[r²SCAN+rVV10] rutile TiO2 supercell (8 formula units) with 1 Al and 1 Ta substituting for Ti atoms, lowest arrangement found, (110) film clamped to the lattice of MoO2, space group Cm, the ideal rutile cell's axes a ≤ b (remark: not checked against measurements; for one orientation of the dopants; undoped rutile TiO2 comes out much too soft; includes local shifts around the defects): average Ti polar off-centering along a = 0.002 angstrom, average polar displacement of Ti along b = 0.002 angstrom, mean Ti polar displacement along the c axis = 0.020 angstrom
[RPBE ΔSCF on r²SCAN+rVV10 geometries] bare Mo(110), surface Mo atom (bonded to 10 Mo, and to O of the adsorbate; 0.1 Å above the adsorbate-free surface's top heavy atom; one of 5 alike) beside reacted MeSO3H (split into CH3OS (on Mo), O (on Mo) and OH (on Mo)), coverage 0.89 per nm² (remark: its lab check passed, but had no case like this; other products may be lower): EB(Mo 3d5/2) (EF = 0, calibrated to one experimental line) = 227.91 eV, Mo 3d5/2 CLS relative to the substrate component = 0.01 eV
[PBEsol on r²SCAN geometries] ScAl3 (Pm-3m), niobium-on-scandium substitution (Nb_Sc) (remark: not checked against measurements): solution energy of Nb relative to bulk Nb and bulk Sc = 0.73 eV
[LAK on r²SCAN geometries] amorphous InGaZnO4 quenched at 270 K/ps, O atom (bonded to 1 In, 1 Ga and 1 Zn at 1.84 to 2.09 Å), defect-free, quenched sample 5 (remark: such values missed their lab check; a learned potential made the glass): ¹⁷O quadrupolar coupling constant C_Q = 3.76 MHz
[scalar-relativistic Hartree-Fock] neutral N atom interacting with a neutral Rh atom in vacuum, lowest electronic state found, spin-unrestricted (remark: unlike r2SCAN's): 2M_S at R = 0.7 Å = 2, 2M_S at R = 1.2 Å = 2, 2M_S at R = 1.3 Å = 2
[transition-state theory with Eckart tunneling on PW6B95-D3(BJ)//ωB97X-D3(BJ)] gas-phase formation of Ga(C2H5)2Cl and C2H6 from Ga(C2H5)3 and HCl by protonolysis (remark: the same calculation in ωB97M-V missed its lab check on rates): log10 of the high-pressure-limit rate constant (cm³ molecule⁻¹ s⁻¹) at 100 °C = -14.7, log10 of the high-pressure-limit rate constant (cm³ molecule⁻¹ s⁻¹) at 200 °C = -14.4, log10 of the high-pressure-limit rate constant (cm³ molecule⁻¹ s⁻¹) at 300 °C = -14.1, log10 of the high-pressure-limit rate constant (cm³ molecule⁻¹ s⁻¹) at 400 °C = -13.9
[transition-state theory on r²SCAN-D4//PBE0-D3(BJ) with Lindemann falloff] gas-phase reaction Rh(EtCp)(chd) → Rh(cyclo[CH2CHCHCHCHCH]) + cyclo[C(CH2CH3)CHCH2CHCH], chd: 1,3-cyclohexadiene (remark: the same calculation in ωB97M-V missed its lab check on main-group rates; the saddle lies below the separated products; a ground state's spin is unsure; a bond opens before this saddle, over an unknown barrier): log10 of the upper limit to the rate constant in s⁻¹ at 300 °C in 100 Pa of N2 = -11.9
[B2GP-PLYP-D3(BJ)//ωB97X-D3(BJ)] the gas-phase ion-pair formation e⁻ + MoF2(OH) → MoF2⁺ + OH⁻ + e⁻ (remark: not checked against measurements): 0 K thermochemical limit for the reaction = 11.47 eV
[DFT-PBEsol] asymmetric 51.7° grain boundary (6 -8 5)/(2 0 -1) (Σ25) in fcc Rh (remark: not checked against measurements): grain boundary formation energy = 1.68 J m⁻²
[rev-vdW-DF2//r²SCAN+rVV10] β-Si3N4(0001) passivated by 6.0 NH2 and 6.0 NH per nm², etch step (*N)2(*NH)SiF + FNO(g) → (*N)2SiF2 + *NH(NO) (FNO breaking the Si-N back bond (to *NH)), 1.50 nm² cell (remark: r2SCAN+rVV10 missed its lab check on barriers; a lower path may exist): activation energy from the adsorbed state = 1.49 eV, transition-state energy relative to the separated reactants = 1.19 eV, Ea,rev = 0.30 eV, overall barrier (largest rise from any state to a later one) = 1.49 eV
[rev-vdW-DF2] SiClF2 adsorbed on Si-terminated TaSi2(10-12): d(Si_ads–Ta_surf), shortest = 2.63 angstrom, F–Si bond distance in the adsorbate = 1.62 angstrom, Si–Cl bond distance in the adsorbate = 2.11 angstrom
[ωB97M-V/SMD//B3LYP-D4 with no outer waters] [Cu(CHO2)(H2O)5]⁺(aq), octahedral, doublet, ligand bound by 1 carboxyl O; ligand, in any protonation state: formate: IAO-derived charge on the copper atom = 1.44 e, Σq_IAO over the CHO2 ligand = -0.71 e, mean IAO fragment charge per aquo ligand = 0.06 e, intrinsic atomic orbital (IAO) charge of the most positive hydrogen = 0.439 e, spin density condensed to the copper atom = 0.79
[LAK on r²SCAN geometries] non-crystalline In–Ga–Zn oxide with [In]:[Ga]:[Zn] = 1:2:1, O atom (neighbours Ga at 1.94 Å (which has 5 O), Ga at 1.97 Å (3 O), Zn at 1.99 Å (4 O), Zn at 2.15 Å (5 O); 2.97 Å from the defect) at an O vacancy (charge +1; the missing O was bonded to 1 In and 2 Ga; nearest metals Ga at 1.7 Å, In at 2.0 Å, Ga at 2.4 Å, Zn at 2.7 Å and Ga at 3.6 Å) (remark: not checked against measurements; a learned potential made the glass; this form is never the stable one in HSE06): oxygen-17 isotropic hyperfine coupling (HFC) = -36.6 MHz, ¹⁷O hyperfine principal value (smallest in magnitude) = -26.8 MHz, principal ¹⁷O hyperfine coupling constant of intermediate magnitude = -27.2 MHz, largest-magnitude principal value of the ¹⁷O hyperfine tensor = -56.0 MHz
[r²SCAN + T-matrix and Boltzmann transport] BN (F-43m), oxygen interstitial defect (O_i), charge +1, 1 unpaired electron, no free-carrier scattering, 1e20 defects/cm³ (remark: this method missed its lab check on dopants that give free carriers; the defect's scattering is probably a little low; leaves out scattering by the defect's spin or reorientation): average rate of phonon scattering by defects at 3 THz from bond-stiffness changes alone = 0.087 ns⁻¹, average rate of phonon scattering by defects at 4 THz from bond-stiffness changes alone = 0.30 ns⁻¹, average rate of phonon scattering by defects at 6 THz from bond-stiffness changes alone = 1.8 ns⁻¹, average rate of phonon scattering by defects at 8 THz from bond-stiffness changes alone = 8.1 ns⁻¹, average rate of phonon scattering by defects at 12 THz from bond-stiffness changes alone = 83 ns⁻¹, average rate of phonon scattering by defects at 16 THz from bond-stiffness changes alone = 84 ns⁻¹
[r²SCAN-D4//ωB97X-D3(BJ)] the gas-phase dissociative ionization e⁻ + Si(nPr)Cl → Si(nPr) + Cl⁺ + 2 e⁻ (remark: not checked against measurements): 0 K thermochemical limit for the reaction = 17.52 eV
[HISS] an In vacancy with added 2 H near the interface of amorphous Al2O3 on amorphous In3GaZn2O8, 2.3 Å into the amorphous In3GaZn2O8 from interface 1 (remark: one site in one model; a metastable level in HSE06; the same calculation in HSE06 missed its lab check): thermodynamic charge-state transition energy (0/-1) measured from the valence band top of amorphous In3GaZn2O8 = 1.33 eV
[HISS + transition-state theory with a kT/h prefactor] oxygen vacancy (V_O) close to the interface between amorphous HfO2 and amorphous In3GaZn2O8, 6.3 Å into the amorphous In3GaZn2O8 from interface 2, total charge +2, reaction: H in the O vacancy + H on a nearby anion → the vacancy + H2 (remark: one path at one site in one model; an end point may not be fully relaxed; not checked against measurements): log10 of the zero-point-energy-corrected forward reaction frequency in Hz (s⁻¹) at 125 °C = -4.2, log10 of the zero-point-energy-corrected forward reaction frequency in Hz (s⁻¹) at 400 °C = 3.0
[RPBE//r²SCAN+rVV10] (0001) surface of ruthenium carrying 1.0 Br per nm² on the terrace, etch step *RuBr + *Br → RuBr2(g) (the Ru is an adatom, and takes Br from the terrace), 1.01 nm² cell (remark: not checked against measurements; its electronic state is in doubt): ΔE to the adsorbed final state, prior to desorption = -0.14 eV
[transition-state theory on r²SCAN+rVV10] disordered RuO2 on Ru(0001) with an OH density of 3.8 nm⁻² (ruthenium native-oxide model), tetrakis(dimethylamido)hafnium adsorbed on a full inhibitor layer of (dimethylamino)trimethylsilane (bound by SiMe3(NMe2) + H* → SiC3H9* + C2H7N; 2.5 per nm²), 1.57 nm² cell, gas at 10 Pa (remark: not checked against measurements; one patch of a glass that a learned potential made; with estimated vibrations): log10 of the equilibrium fractional coverage by the intact molecule at 250 °C, ignoring reactions = -9.2
[DFT-r2SCAN] amorphous In-Zn oxide (In:Zn = 2:1), In atom (bonded to 4 O; 3.08 Å from the defect) at an O vacancy holding two H (charge 0; as two H on metals; the missing O was bonded to 4 In; nearest metals In at 2.1 Å, In at 2.2 Å, In at 2.7 Å, In at 3.0 Å and In at 3.5 Å) (remark: not checked against measurements; a learned potential made the glass; the structure isn't a minimum in HSE06; with the core hole its sign may differ): In 1s binding energy shift without final-state effects, relative to the In average in the defect-free film = 0.30 eV, initial-state In 1s core-level binding energy shift relative to the same atom in the defect-free structure = -0.09 eV
[r²SCAN+rVV10//rev-vdW-DF2] surface decomposition of SiF3N(CH3)2* to SiF2N(CH3)2* + F* on the Si termination of TiSi2(111) in the C54 phase (remark: not checked against measurements): ΔEr (each adsorbed species calculated separately) = -0.27 eV
[PBEsol ΔSCF on r²SCAN+rVV10 geometries] clean (110) surface of NiAl, C atom (bonded to H and 2 C; one of 3 alike) of intact adsorbed pyridine, coverage 1.08 per nm² (remark: its lab check passed, but had no case like this; a charge-transfer final state, so the main line may lie higher): EB(C 1s) (EF = 0, calibrated to one experimental line) = 285.10 eV
[r²SCAN+rVV10] a shorted capacitor of tetragonal (P4mm) BaTiO3 (001) between Pt(001) electrodes, 16 cation planes thick, ending in TiO2 below and BaO above, fcc Pt strained to fit the film, abrupt single-domain model, polarized toward the top interface, planes counted from the interface that the polarization points away from (remark: not checked against measurements): out-of-plane polar displacement of cations relative to anions in cation layer 13 = 0.16 angstrom, out-of-plane polar displacement of cations relative to anions in cation layer 14 = 0.16 angstrom, out-of-plane polar displacement of cations relative to anions in cation layer 15 = 0.15 angstrom, out-of-plane polar displacement of cations relative to anions in cation layer 16 = 0.19 angstrom
[scalar-relativistic MP2] neutral Ta atom interacting with a neutral Bi atom in vacuum, lowest electronic state found, classical scattering by the repulsive part of the potential, by centre-of-mass energy (remark: not checked against measurements): transport cross section at 100 eV = 6.05 Å², transport cross section at 300 eV = 3.95 Å²
[DFT-PBEsol] hexagonal La2O3 (P-3m1), ruthenium interstitial defect (Ru_i), in the lowest form on its migration path (remark: not checked against measurements): relaxation volume at charge +1, Fermi level at the top of the valence band = 10.9 Å³, relaxation volume (charge state +1, electron reservoir at the CBM) = 11.3 Å³
[a collision-limit estimate on PBE0-D3(BJ)] gas-phase reaction SnMe(OMe)3 → Sn(OMe)3 + Me (remark: not checked against measurements): upper limit of log10 k∞ (k∞ in s⁻¹) at 200 °C = -11.4, upper limit of log10 k∞ (k∞ in s⁻¹) at 300 °C = -6.2, upper limit of log10 k∞ (k∞ in s⁻¹) at 400 °C = -2.5
[DFT-r2SCAN] antipolar Pbca phase of Hf0.5Zr0.5O2 with 9.38% Ge substitution on the cation sublattice, stress-free, one quasi-random Zr15Hf14Ge3O64 cell (remark: not checked against measurements): shortest axis of the pseudocubic unit cell = 5.006 angstrom, length of the middle pseudocubic axis = 5.071 angstrom, largest pseudocubic lattice parameter = 5.217 angstrom
[rev-vdW-DF2] Si(111) with every atop Si site capped by one H atom, ordered monolayer of the alkyne C10H18 (Si-H* + R-C≡CH → Si-CH=CHR*, R = octyl), 3.13 molecules per nm², 2 per cell: number of gauche torsions along the tails, Ng = 0 per cell, number of adsorbate–surface bonds averaged over the molecules = 1 per molecule, average C–Si bond length (molecule–surface) = 1.88 angstrom
[scalar-relativistic r²SCAN] neutral Mg atom interacting with a neutral Ba atom in vacuum, lowest electronic state found: highest occupied molecular orbital energy at a separation of 0.2 Å = -2.38 eV, highest occupied molecular orbital energy at a separation of 0.25 Å = -2.70 eV, highest occupied molecular orbital energy at a separation of 0.3 Å = -2.31 eV, highest occupied molecular orbital energy at a separation of 0.35 Å = -2.50 eV, highest occupied molecular orbital energy at a separation of 0.4 Å = -2.72 eV, highest occupied molecular orbital energy at a separation of 0.45 Å = -2.52 eV
[detailed balance with unit sticking on optB88-vdW//rev-vdW-DF2] SiH2I2 on tetragonal MoSi2(112) with Si termination (remark: the same calculation in rev-vdW-DF2 missed its lab check on binding energies): base-10 logarithm of the desorption rate constant in s⁻¹ at 200 °C = 9.9, base-10 logarithm of the desorption rate constant in s⁻¹ at 300 °C = 11.0, base-10 logarithm of the desorption rate constant in s⁻¹ at 400 °C = 11.7
[B3LYP-D4/C-PCM] the fourth transition state in the aqueous cleavage of the Si-N bond of Si(NH2)2F-NHSiH3 (a cluster model of silicon nitride) by water, 3 further explicit waters, in pure water, associative path; at this point: H transfer: r(Si–N_leaving) = 1.982 angstrom, magnitude of the unstable-mode frequency = 770 1/cm
[HSE06-D3(BJ)//r²SCAN+rVV10] bare r-TiO2(110) (r = rutile), reaction Ti* + 4 Hacac(g) → Ti vacancy holding 4 H + Ti(acac)4(g) at a top Ti atom (originally bonded to 5 O), 1.15 nm² cell (remark: r2SCAN+rVV10 missed its lab check on which materials etch; sensitive to the slab's thickness): overall reaction energy per removed atom = -0.45 eV